First-principles data

1. vacuum-separated ZrO2 (111) slab containing 8 cation planes and constructed from the non-centrosymmetric orthorhombic structure (space group Pca2_1), polar axis c, with 1 × (F⁻ added on the positive face and O replaced by F on the negative face) per 46 Å² cell: one-shot HSE06 on r2SCAN+rVV10 orbitals and geometries (remark: not checked against measurements; the k-mesh can miss a band edge) electron affinity (from the bulk band edge, polarization's positive face) 2.55 eV, electron affinity (from the bulk band edge, polarization's negative face) 2.26 eV